Simulation summary

At the HSE06+D3 level, C4H4N6S5 [P21/c] shows an electron effective mass m* of 2.54 m₀.
At the GGA-PBEsol level, InMgTiCl6 [P312] (on the lattice of InCdTiCl6) shows a Voigt–Reuss–Hill shear modulus of 8.67 GPa, a modulus of elasticity (Hill average) of 22.25 GPa, an elastic stiffness c11 of 42.12 GPa, an elastic stiffness c12 of 17.87 GPa, an elastic stiffness c13 of 10.15 GPa and an elastic stiffness c33 of 15.86 GPa.